Simulation summary

formula  space group  system  functional  remark  result
β-Si₃N₄  -  interstitial silicon (Siᵢ), charge +1, spin 1/2, about S6 symmetry, nucleus: N with 3 Si at 1.75 to 1.77 Å, 2.52 Å from the atom with the most spin, mean of 6 alike  DFT-HSE06  -  smallest-magnitude principal value of the ¹⁴N hyperfine tensor 1.63 MHz; ¹⁴N A-tensor eigenvalue of intermediate magnitude 1.72 MHz; largest-magnitude principal value of the ¹⁴N hyperfine tensor 4.64 MHz; core spin-polarisation contribution to the ¹⁴N Fermi contact term -0.71 MHz
Hf(NEtMe)4 adsorbed on a free monolayer of WSe2  -  coverage 0.66 per nm², intact  r2SCAN+rVV10  -  adsorbate net charge from Bader analysis -0.01 e; adsorption-induced vacuum level shift -0.17 eV
the gas-phase reaction PbF → Pb + F  -  -  CCSD(T)//PBE0-D3(BJ)  spin-orbit coupling is treated only roughly  bond strength as the dissociation enthalpy at T = 298 K 383.7 kJ/mol
gas-phase reaction cyclo[C(CH3)(SiH3)CHCHCHCH] → cyclo[C(CH2)CHCHCHCH] + SiH4  -  -  CCSD(T)//PBE0-D3(BJ)  not checked against measurements  reaction enthalpy at 298 K 107.6 kJ/mol
clean Si(001)-2x1, As top layer  -  reaction Sb (adatom) + As (top layer) → Sb (top layer) + As (adatom) (an adatom's exchange into the top layer), 2.36 nm² cell  HSE06-D3(BJ)//r2SCAN+rVV10  not checked against measurements  energy of reaction to the product, lowest-energy site found 0.35 eV
non-crystalline In–Ga–Zn oxide with [In]:[Ga]:[Zn] = 3:2:1  -  Ga atom (neighbours O at 1.83, 1.85, 1.86 and 1.92 Å; nearest metal Zn at 2.79 Å; 2.92 Å from the defect) at interstitial H (charge +1; as a hydroxyl; nearest metals In at 2.5 Å, In at 2.7 Å, In at 2.7 Å, In at 2.9 Å and Ga at 2.9 Å)  HSE06 on r2SCAN geometries  such values missed their lab check; a learned potential made the glass; the sign means little, as η is near 1  ⁷¹Ga quadrupolar coupling constant C_Q -16.5 MHz; asymmetry η_Q of the quadrupole coupling tensor 0.91
F_O substitution in the TiN(001)/amorphous Ta₂O₅/TiN(001) sandwich containing 5.2 extra O per nm²  -  10.6 Å from the electrode's outer plane at interface 1, in the amorphous Ta2O5, at a site bonded to 2 Ta, 8.6×10¹³ per cm²  DFT-HSE06  one site in one model; includes a wider rearrangement of the stack; not checked against measurements  E_f at the electrode's E_F (F₂ and O₂ molecule references) -0.42 eV
substitutional Ti on the Al site at the Σ3 (111)[1-10] symmetric tilt grain boundary of CsCl-type RhAl  -  one solute atom per 0.61 nm²  RPBE  not checked against measurements  impurity segregation energy at the most favourable site with respect to a substitutional lattice site in bulk RhAl (negative = exothermic) -0.17 eV
Ga-P bond breaking by H₃PO₄(aq) in GaP modeled as a GaCl₂(H₂O)-PH₂ cluster  -  3 further explicit waters, etchant at 1 mol/L, a path on which the metal first binds the new group  LC-ωPBE-D3(BJ)/SMD//B3LYP-D4  this method missed its lab check; includes the metal's uptake of water; the metal may hold too few waters  Gibbs free energy of association of the separated reactants into the reactant complex at 25 °C 2.5 kJ/mol; Gibbs free energy change at 25 °C from the separated reactants to transition state 1 (Ga-O bond-forming step) 42.5 kJ/mol; ΔG(INT1) at 25 °C relative to separated reactants (scissile bond intact, incoming non-water ligand coordinated to the metal) -20.1 kJ/mol; ΔG‡ of TS2 (2 H transfers) measured from the separated reactants at 25 °C 14.9 kJ/mol; relative free energy of the bond-intact second intermediate bearing a new non-aqua ligand on the metal (25 °C, sum of isolated reactants set to zero) -23.8 kJ/mol; Gibbs free energy of TS3 (Ga-P bond cleavage) relative to the separated reactants at 25 °C -4.1 kJ/mol
TaN  P-6m2  titanium diffusion via vacancies, on Ta's site, paired with a vacancy of Ta  RPBE on r2SCAN geometries  the same calculation in r2SCAN missed its lab check; a lower path may be missing  Q at fixed vacancy concentration 3.39 eV
amorphous In-Ga oxide (In:Ga = 1:1)  -  O atom (bonded to 2 In and 1 Ga; to 3 In and 1 Ga without the defect; 3.92 Å from the defect) at an O vacancy (charge +2; the missing O was bonded to 4 In; nearest metals In at 2.1 Å, In at 2.2 Å, In at 2.5 Å, In at 2.7 Å and Ga at 3.7 Å)  HSE06 on r2SCAN geometries  such values missed their lab check; a learned potential made the glass  ¹⁷O quadrupole coupling C_Q (eQV_zz/h) 3.77 MHz
alpha-Al₂O₃  R-3c  substitutional antimony on the aluminum site (Sb_{Al}), net spin 1 μB at charge -1 and 0 μB at charge -2  HISS  this method missed its lab check  E(-2/-1) - E_VBM 7.61 eV; E_CBM - E(-2/-1) 1.83 eV